## Pd8Sn3 in C2/m, +4.5% uniaxial strain along [100], other dimensions held
GGA-PBEsol results
E$_{strain}$: 20.77 meV/atom
axial stress under uniaxial loading (tensile positive): 8.562 GPa

## SC16 GaAs, -3% uniaxial strain along [111]
GGA-PBEsol results
E$_{strain}$: 6.586 meV/atom
axial stress under uniaxial loading (tensile positive): -3.445 GPa

## ScPb$_2$TaO$_6$ in P4/mbm, -3% uniaxial strain along [100]
r²SCAN results
E$_{strain}$: 9.047 meV/atom
axial stress under uniaxial loading (tensile positive): -7.000 GPa

## RhNi$_4$ in I4/mmm, -1% biaxial strain in the (001) plane
SevenNet-l3i5 (machine-learned potential) results
E$_{strain}$: 1.104 meV/atom
avg. in-plane stress (+ = tension): -1.577 GPa

## Sc3Ti5N8 in R-3m, -2% uniaxial strain along [1-100]
MACE-MPA-0 (machine-learned potential) results
E$_{strain}$: 5.288 meV/atom
axial stress under uniaxial loading (tensile positive): -8.327 GPa

## Pb$_3$P$_2$Se$_6$ in P-3, +2% uniaxial strain along [1-100], other dimensions held
SevenNet-l3i5 (machine-learned potential) results
E$_{strain}$: 1.506 meV/atom
axial stress under uniaxial loading (tensile positive): 0.806 GPa

## TiAl3-type Pd3In in I4/mmm, +3% uniaxial strain along [100], other dimensions held
PET-OMat-S (machine-learned potential) results
E$_{strain}$: 8.178 meV/atom
axial stress under uniaxial loading (tensile positive): 5.150 GPa

## NaLiV$_2$Se$_3$S in C2/m, +1.5% biaxial strain in the (001) plane
GGA-PBEsol results
E$_{strain}$: 3.516 meV/atom
avg. in-plane stress (+ = tension): 2.171 GPa

## Sb4S3Se2Te in P3m1, +0.75% uniaxial strain along [1-100]
r2SCAN+D3(BJ) results
E$_{strain}$: 0.310 meV/atom
axial stress under uniaxial loading (tensile positive): 0.510 GPa

## YPd5Al4 in P4/mmm, -1.5% uniaxial strain along [100]
GGA-PBEsol results
remark: doubtful: the k-mesh, or the interpolation on it, may be too coarse
E$_{strain}$: 1.398 meV/atom
axial stress under uniaxial loading (tensile positive): -1.907 GPa

## Ga$_2$AlP$_3$ in Cm, +1% biaxial strain in the (010) plane
PET-OMAD-S (machine-learned potential) results
E$_{strain}$: 2.086 meV/atom
avg. in-plane stress (+ = tension): 1.629 GPa

## Fe$_6$GaGe in P4/mmm, +3% biaxial strain in the (001) plane
SevenNet-0 (machine-learned potential) results
E$_{strain}$: 9.100 meV/atom
avg. in-plane stress (+ = tension): 3.870 GPa

## In$_2$Ga$_3$Al$_2$P$_7$ in R3m, -0.75% uniaxial strain along [1-100]
MACE-MPA-0 (machine-learned potential) results
E$_{strain}$: 0.411 meV/atom
axial stress under uniaxial loading (tensile positive): -0.777 GPa

## hexagonal Ni$_3$N, +1% biaxial strain in the (10-10) plane
SevenNet-l3i5 (machine-learned potential) results
E$_{strain}$: 0.883 meV/atom
avg. in-plane stress (+ = tension): 1.423 GPa

## Hg$_7$Se$_5$Te$_2$ in R3m, -0.75% biaxial strain in the (0001) plane
Stillinger-Weber (force field) results
E$_{strain}$: 0.789 meV/atom
avg. in-plane stress (+ = tension): -0.568 GPa

## MAX-phase Zr$_2$InN, +1% uniaxial strain along [0001], other dimensions held
CHGNet 0.3.0 (machine-learned potential) results
E$_{strain}$: 0.535 meV/atom
axial stress under uniaxial loading (tensile positive): 0.928 GPa

## Fe$_3$Ir$_2$Ni$_5$ in P3m1, +1.5% uniaxial strain along [0001]
PET-OMat-S (machine-learned potential) results
E$_{strain}$: 2.347 meV/atom
axial stress under uniaxial loading (tensile positive): 4.144 GPa

## Pt3Ni2CuAl6 in Cmmm, -1.5% biaxial strain in the (001) plane
PET-OMat-S (machine-learned potential) results
E$_{strain}$: 1.147 meV/atom
avg. in-plane stress (+ = tension): -0.907 GPa

## Hf$_2$PtSe$_3$Te$_3$ in Cm, +1.6% uniaxial strain along [100]
r2SCAN+D3(BJ) results
E$_{strain}$: 0.487 meV/atom
axial stress under uniaxial loading (tensile positive): 0.369 GPa

## 87R-SiC, -0.75% uniaxial strain along [1-100]
r²SCAN results
E$_{strain}$: 0.910 meV/atom
axial stress under uniaxial loading (tensile positive): -3.768 GPa

## Cu3Au-type PdCu$_3$, -0.75% uniaxial strain along [110]
OFR2 results
E$_{strain}$: 0.590 meV/atom
axial stress under uniaxial loading (tensile positive): -1.209 GPa

## Na$_2$ThSb$_2$ in P-3m1, +0.75% shear strain between [1-100] and [11-20]
GGA-PBEsol results
E$_{strain}$: 0.123 meV/atom
shear component of the stress tensor: 0.171 GPa

## TiMn2Fe5 in I4/mmm, -1.5% biaxial strain in the (001) plane
SevenNet-l3i5 (machine-learned potential) results
E$_{strain}$: 4.056 meV/atom
avg. in-plane stress (+ = tension): -4.128 GPa

## CuGaSi$_2$O$_6$ in R3, +1% biaxial strain in the (0001) plane
SevenNet-l3i5 (machine-learned potential) results
E$_{strain}$: 2.622 meV/atom
avg. in-plane stress (+ = tension): 4.603 GPa

## Zn6S3Se2Te in R3m, +1.5% shear strain between [0001] and [1-100]
GGA-PBEsol results
E$_{strain}$: 0.383 meV/atom
shear component of the stress tensor: 0.376 GPa

## double perovskite LiLa$_2$NbO$_6$, +1% uniaxial strain along [001]
PET-MAD-S 1.6+D3(BJ) (machine-learned potential) results
E$_{strain}$: 0.571 meV/atom
axial stress under uniaxial loading (tensile positive): 1.457 GPa

## RuIr$_8$ in I4/mmm, +3% uniaxial strain along [100], other dimensions held
MACE-MPA-0 (machine-learned potential) results
E$_{strain}$: 26.91 meV/atom
axial stress under uniaxial loading (tensile positive): 18.70 GPa

## MnCoGe in P6$_3$/mmc, -1.5% uniaxial strain along [11-20]
HSE results
remark: doubtful
E$_{strain}$: 1.723 meV/atom
axial stress under uniaxial loading (tensile positive): -2.964 GPa

## Ba$_2$CdS$_3$ in Pnma, +3.6% shear strain between [100] and [001]
PET-MAD-S 1.6 (machine-learned potential) results
E$_{strain}$: 2.865 meV/atom
shear component of the stress tensor: 0.897 GPa

## LaAlF$_6$ in Fm-3m, +2% uniaxial strain along [110]
r²SCAN results
E$_{strain}$: 1.010 meV/atom
axial stress under uniaxial loading (tensile positive): 0.938 GPa

## Pb$_2$ZrSnO$_6$ in Pm, +0.75% biaxial strain in the (001) plane
GGA-PBEsol results
E$_{strain}$: 0.974 meV/atom
avg. in-plane stress (+ = tension): 1.725 GPa

## TiTaCu$_5$Pt in Pmm2, -3.6% biaxial strain in the (001) plane
r²SCAN results
remark: doubtful
E$_{strain}$: 27.13 meV/atom